DFT results

crystal & space group & case & functional & result \\
\hline
magnesium vanadium oxide Mg$_4$VO$_5$ & I4/m, No. 87 & temperature: 300 & r2SCAN+U & relative weight of four-phonon processes in the scattering of heat-conducting phonons at 300 K (r2SCAN+U Boltzmann transport) 6.1 %; phonon mean free path at 50% cumulative lattice thermal conductivity at 300 K (BTE, r2SCAN+U) 71.5 nm; enhancement of lattice thermal conductivity by isotopic purification at 300 K (r2SCAN+U) 5.2 % \\
GeW2O6 & P42/mnm & temperature: 300 & r2SCAN+U & relative weight of four-phonon processes in the scattering of heat-conducting phonons at 300 K (r2SCAN+U Boltzmann transport) 3.6 %; phonon mean free path at 50% cumulative lattice thermal conductivity at 300 K (BTE, r2SCAN+U) 45.0 nm \\